First-principles data

When TiIr<sub>2</sub>Ga (I4/mmm) (under uniaxial strain of -1% in the [001] direction) is calculated with MS1, the calculated band gap is 0.00 eV.
When RuRhCo<sub>2</sub>Al<sub>4</sub> (I4/mmm) is calculated with BEEF-vdW, the calculated band gap is 0.00 eV.
When NiGaSi2O6 (R3) (R3 order with 23% unlike pairs) is calculated with MACE-MPA-0 (machine-learned potential) (remark: doubtful: a label or description may not fit the structure that was computed), the energy relative to the R3 order with 100% unlike pairs is -60.85 meV/atom.
We ran DFT-r2SCAN on xenon (Im-3m) (under 2 GPa) and found that its electron effective mass is 0.34 m_e.